Simulation summary

[binary-encounter-Bethe (BEB) theory on Hartree-Fock orbitals with an ωB97M-V threshold] gaseous RhF6, name: rhodium hexafluoride (remark: not checked against measurements; its ionization threshold is unsure): total electron-impact ionization cross section at 20 eV = 0.597 Å²